First-principles data

At the LC-ωPBE-D3(BJ)/SMD//B3LYP-D4 level, the aqueous cleavage of the Si-B bond of Si(OH)3-BH3⁻ (a cluster model of boron-doped silicon) by HF (3 further explicit waters, etchant at 1 mol/L, direct path with no adduct) (remark: this method missed its lab check; the change with temperature is unreliable) shows a common logarithm of the transition-state theory (TST) rate per bond per second in 1 molar etchant at 80 °C of 0.3.
At the PBEsol + non-self-consistent spin-orbit coupling on rescaled r2SCAN geometries level, an isolated 0.9 nm thick (010) slab of PtSi [Pnma] (5 atomic layers) shows a DOS at E$_{F}$ of 0.326 states/(eV atom).
According to DD-PBE0 on r2SCAN geometries, an interstitial Sc atom in amorphous hydrogenated silicon carbonitride, a-SiCN:H, containing 39 at.% H (charge +3, Fermi level at mid-gap, mean over cells' lowest sites) (remark: not checked against measurements; the glass is a bond-switching model; the glass settled further in some cells) has a solution energy relative to a free scandium atom of -1.05 eV.
At the ωB97M-V//ωB97X-D3(BJ) level, gaseous MoI3 (name: molybdenum triiodide) shows an energy of the optimised cation relative to the vertically ionised molecule of -0.07 eV and an E(anion, optimized) − E(anion, neutral geometry) of -0.61 eV.